Simulation summary

crystal	space group	functional	largest phonon-limited transport spin polarisation along any direction [%]	unsigned mean current spin polarisation with phonon scattering alone [%]	phonon-limited resistivity along the most conductive direction at 300 K [μΩ-cm]
ScMnPt2 intermetallic	P4/mmm	DFT (PBEsol)	0.00	0.00	6.22